First-principles data

With r2SCAN+SOC, we obtain for a (001)-oriented ZrRh₈Sb₂ surface in #71 (6.1 Å film) a density of states within about 0.2 eV of the Fermi level of 1.213 states/eV per atom. With r2SCAN, we obtain for a (100)-oriented Pt₈In surface in #139 (4.2 Å film) a density of states within about 0.2 eV of the Fermi level of 1.880 states/eV per atom.